We ran DFT-PBEsol on BaSnAs (P21/m) (remark: doubtful: it relaxed to a cell whose proportions differ from the given one's by over 8%) and found that its N(E) within ~0.2 eV of EF is 0.550 states/eV per atom.

We ran BEEF-vdW on La2Ag3AuSi4 (C222) (at 4.5 GPa) and found that its N(E) within ~0.2 eV of EF is 0.255 states/eV per atom.

We ran DFT (LDA) on W4RhAl5 (P4/m) (cell parameters taken from Ru4RhAl5) and found that its N(E) within ~0.2 eV of EF is 0.571 states/eV per atom.

When HfTiZn2 (Fm-3m) is calculated with DFT-PBEsol, the N(E) within ~0.2 eV of EF is 0.333 states/eV per atom, the average Fermi velocity is 2.948 10⁵ m/s, the ħω_p (directional average) is 2.001 eV and the direction-averaged ρλ is 44.64 10⁻¹⁶ Ω m².

We ran DFT-PBEsol on Be2Pb2BiSb3 (C2) and found that its N(E) within ~0.2 eV of EF is 0.165 states/eV per atom.

We ran SCAN+rVV10 on BaLaSi2Ge2 (P-3m1) (cell parameters taken from BaLaAl2Ge2) and found that its N(E) within ~0.2 eV of EF is 0.504 states/eV per atom.

When fluorite-type lanthanum dihydride ((110) in-plane biaxial strain of +1%) is calculated with DFT (LDA), the N(E) within ~0.2 eV of EF is 0.318 states/eV per atom, the average Fermi velocity is 5.067 10⁵ m/s, the strain-induced change in total energy is 0.965 meV per atom and the mean biaxial stress (tension positive) is 1.348 GPa.

When La2AuCuGe2 (P3m1) is calculated with DFT-PBEsol, the N(E) within ~0.2 eV of EF is 0.438 states/eV per atom, the Voigt–Reuss–Hill shear modulus is 42.69 GPa, the Young's modulus E in the Hill approximation is 109.7 GPa, the elastic tensor component C11 is 170.8 GPa, the elastic tensor component C12 is 66.26 GPa and the elastic tensor component C13 is 64.09 GPa.

When PtCuSb2 (P-3m1) is calculated with DFT-PBEsol, the N(E) within ~0.2 eV of EF is 0.348 states/eV per atom, the average Fermi velocity is 7.695 10⁵ m/s, the Voigt–Reuss–Hill shear modulus is 33.85 GPa, the Young's modulus E in the Hill approximation is 92.03 GPa, the elastic tensor component C11 is 149.1 GPa and the elastic tensor component C12 is 98.75 GPa.

When Ta2VC2 (R-3m) is calculated with rev-vdW-DF2, the N(E) within ~0.2 eV of EF is 0.388 states/eV per atom.

We ran LAK on Heusler MnCo2Si ((001) in-plane biaxial strain of +0.5%) and found that its N(E) within ~0.2 eV of EF is 0.272 states/eV per atom, its average Fermi velocity is 5.948 10⁵ m/s, its spin polarisation near the Fermi level is 87.85 % and its maximum spin magnetic moment on a single atom is 3.214 Bohr magnetons. When unstrained MnCo2Si (Heusler, Fm-3m) is measured, the ordered moment is 3.57 μB (for Mn).

We ran DFT-HSE06 on Ti5Mo (P-3m1) and found that its N(E) within ~0.2 eV of EF is 1.236 states/eV per atom.

When Cr2Pt (Fd-3m) is calculated with optPBE-vdW, the N(E) within ~0.2 eV of EF is 1.175 states/eV per atom, the Voigt–Reuss–Hill shear modulus is 75.63 GPa, the Young's modulus E in the Hill approximation is 205.8 GPa, the elastic tensor component C11 is 367.5 GPa, the elastic tensor component C12 is 184.6 GPa and the elastic tensor component C44 is 66.61 GPa.

We ran r2SCAN+SOC on TiIr (Cmcm) (cell parameters taken from VIr) and found that its N(E) within ~0.2 eV of EF is 0.716 states/eV per atom.

When LaIrCuZn (R3m) (cell parameters taken from SrIrCuZn) is calculated with DFT-PBEsol, the N(E) within ~0.2 eV of EF is 0.512 states/eV per atom and the average Fermi velocity is 4.200 10⁵ m/s.

We ran PBEsol+SOC on Ta2MnFeRu4 (I4/mmm) and found that its N(E) within ~0.2 eV of EF is 0.843 states/eV per atom, its maximum spin magnetic moment on a single atom is 3.300 Bohr magnetons and its largest magnitude of the atomic orbital moment μL is 0.096 Bohr magnetons.